First-principles data

Fe2Ga2S5 [P-3m1] was studied in HSE06, where its theoretical 1L band gap equals 2.05 eV. Within r2SCAN+rVV10, CdClF [R-3m, No. 166] is found to have a theoretical 1L band gap of 3.92 eV. Sb2S3 [P-1, No. 2] was studied in r2SCAN+rVV10, where its theoretical 1L band gap equals 2.54 eV, its theoretical monolayer direct band gap equals 2.69 eV and its theoretical single-layer band gap including spin-orbit interaction equals 2.49 eV. Within HSE06, TiGeTe4 [Cmc21] is found to have a theoretical 1L band gap of 1.03 eV. Within HSE06, NiBSe3 [C2/m] is found to have a theoretical 1L band gap of 0.57 eV. Within HSE06, GaScBr4 [C2/m, No. 12] is found to have a theoretical 1L band gap of 2.21 eV. WZnO4 [C2/c, No. 15] was studied in HSE06, where its theoretical 1L band gap equals 5.22 eV. YO4N [Pcca, No. 54] was studied in HSE06, where its theoretical 1L band gap equals 4.76 eV.